We ran r2SCAN on Al on C's site in 4H-SiC [P63mc] (on the hexagonal site of C, net spin 1 μB at charge 0 and 0 μB at charge -1, in a metastable form at charge -1) (remark: the same atoms are lower as another defect; such values missed their lab check) and found that its full width at half maximum of the emission band at 0 K for electron capture at charge 0 is 0.37 eV and its PL band width W(0 K) for hole capture by the -1 state is 0.36 eV.